DFT results

Calculations on a tetragonal PbTiO$_{3}$(001) thin film (space group P4mm) with platinum (001) top and bottom electrodes shorted together (25 cation planes thick, ending in PbO, fcc Pt strained to fit the film, abrupt single-domain model, planes counted from the interface that the polarization points away from) with r2SCAN+rVV10 (remark: not checked against measurements) yield a layer-averaged cation Bader charge (cation layer 25) of 1.16 e.